## m-HfO2, nearest-neighbor F_O–F_O pair, charge -1, spin 1/2, on the O site with 3 Hf at a mean 2.08 Å and the O site with 3 Hf at a mean 2.08 Å, about C1 symmetry, nucleus: F with 3 Hf at 2.23 to 2.33 Å, 1 F at 2.28 Å and 2 O at 2.53 to 2.54 Å, part of the defect, 2.23 Å from the atom with the most spin
HSE06 results
remark: in a test radical the isotropic part was over 25% off the all-electron value
smallest-magnitude principal value of the ¹⁹F hyperfine tensor: -1.97 MHz
principal value of A(¹⁹F) with the second-largest magnitude: 3.25 MHz
largest-magnitude ¹⁹F HFC tensor principal component: 46.3 MHz
core-electron contribution A1c to the ¹⁹F Fermi contact term: -6.49 MHz

## 4H-SiC in P6_3mc, no. 186, nearest-neighbor F_i–F_i pair, 4H polytype, charge -1, spin 1/2, about Cs symmetry, nucleus: F with 1 Si at 1.70 Å, part of the defect, 2.21 Å from the atom with the most spin, mean of 2 alike
HSE06 results
remark: this charge is never the stable one; in a test radical the isotropic part was over 25% off the all-electron value
smallest-magnitude principal value of the ¹⁹F hyperfine tensor: 243 MHz
principal value of A(¹⁹F) with the second-largest magnitude: 244 MHz
largest-magnitude ¹⁹F HFC tensor principal component: 460 MHz
core-electron contribution A1c to the ¹⁹F Fermi contact term: -43.0 MHz